First-principles data

We ran DFT (r2SCAN) on ordered In₀.₂Al₀.₈As₀.₄Sb₀.₆ (Cm, #8) and found that its volume is 27.6 Å³ per atom.
When Sc₆PtSeS (P6̄, #174) is calculated with DFT (LDA), the volume is 18.3 Å³ per atom.